Calculated properties

GGA-PBEsol gives the neutral Xe interstitial in calcium iridium gold germanide Ca2Ir3AuGe4 (P-4m2, no. 115) (30 atoms/cell) a DOS within ~0.4 eV of EF of 0.429 states/eV per atom.